Simulation summary

HgSSeZn (space group P3m1)
functional: DFT-PBEsol
volume: 24 Å³ per atom

Ga2AlP2As (space group P3m1), (11-20) surface, 7.8 Å film
functional: PW91
remark: doubtful: it includes the strain energy of another functional's geometry
surface energy: 0.8 J/m²

NbAs2 (space group C2/m), (100) surface, 8.1 Å film
functional: PET-MAD-S 1.6 (machine-learned potential)
surface energy: 1.5 J/m²

BeO₂Zn (110) surface (space group I4̄2d), 4.5 Å thin film
functional: HSE06@PBE
calculated smallest direct gap: 4.666 eV

AsIn₄P₃ (space group P4̄3m), Ge_P, site fraction 1/12
functional: DFT-PBE
remark: doubtful
substitution energy: 1.3 eV

gamma-GaSe (space group R3m), sheet, 3 layers
functional: r2SCAN+D4
hole mass (harmonic mean over directions): 4.442 m_e

W2MoS5Se, neutral W vacancy (next to 5 S and 1 Se) in a sheet, 27-atom cell
functional: DFT-r2SCAN
height between the outermost atoms: 3.327 Å
mean outward shift of the defect site's first shell of neighbours: 0.035 Å
largest shift of a host atom: 0.225 Å

HfTi₃ (100) surface (space group Imm2), 6.0 Å thin film
functional: revPBE
work function: 2.5 eV

tetragonal PbTiO3 (space group P4mm), Ag substituting for Pb, 25% Ag
functional: DFT (LDA)
remark: doubtful
net spin moment of the cell: 0.068 μB
largest spin moment on one atom: 0.010 μB

TaW3 (space group Fm-3m)
functional: DFT-PBE
volume: 17 Å³ per atom

GeSi (space group Pm), neutral Geᵢ, 32-atom host supercell, Si-rich regime
functional: DFT-PBEsol
remark: doubtful: it includes the strain energy of another functional's geometry
defect formation energy: 2.5 eV

CuBi2LaSe5 (space group P3m1), Sb substituting for Se (site 5 of 5), 1 in 20
functional: PBE+D3
remark: doubtful
net spin moment of the cell: 0.000 μB
largest spin moment on one atom: 0.000 μB

Ba4Sn2TiRuO12 (space group I4/mmm)
functional: MACE-MPA-0 (machine-learned potential)
energy of formation: -2.4 eV per atom

Al₂In₂K₃Na (space group P4̄m2)
functional: PET-MAD-S 1.6 (machine-learned potential)
shear modulus (Hill average): 8.99 GPa
Young's modulus (Hill average): 23.85 GPa
highest zone-centre vibration of the computed cell: 202.4 cm⁻¹
energy of mixing from Na2InAl and K2InAl in the F-43m structure: 17.13 meV/atom

Ga₃InO₆ (space group R3)
functional: MACE-MPA-0+D3(BJ) (machine-learned potential)
volume: 11 Å³ per atom

corundum-type In₂S₃ (0001) surface, 5.9 Å thin film
functional: PBE+D3(BJ)
remark: doubtful: it includes the strain energy of another functional's geometry
surface energy: 0.5 J/m²

MgSiO3 (space group C2/m)
functional: DFT-PBE
energy of formation: -2.8 eV per atom
experimental value: MgSiO3 (enstatite, Pbca): formation enthalpy = -1550 kJ/mol, or -3.2129 eV/atom (298 K)

α-PbO2-type GeO₂, H_O, site fraction 1/16
functional: DFT-PBEsol
substitution energy: 4.4 eV

HfIrO₈VW (space group Pmmm)
functional: DFT-PBE
remark: doubtful: it includes the strain energy of another functional's geometry
energy of mixing from HfWV2O8 and HfWIr2O8 in the Pmmm structure: 11.44 meV/atom

Al₂CoRu (110) surface (space group P4/mmm), 10.3 Å thin film
functional: DFT-r2SCAN
calculated band gap: 0.0 eV

S₄Se₂Sn₃ (space group P1̄)
functional: r2SCAN+D3(BJ)
mean electron mass: 0.40 electron masses

matlockite-type BaClF (space group P4/nmm), neutral V_Ba, periodic cell with 24 atoms
functional: PBE+D3(BJ)
net spin moment of the cell: 2 μB
largest spin moment on one atom: 0.319 μB

β-N₄Si₃
functional: AM05
calculated widest gap near the Fermi level: 4.216 eV
calculated gap between filled and empty levels: 4.216 eV
experimental value: N4Si3 (amorphous): band gap = 5.0 eV (approximate value)

inverse Heusler Mn2RuSi (space group F-43m)
functional: vdW-DF
remark: doubtful
net moment: 0.5 μB per atom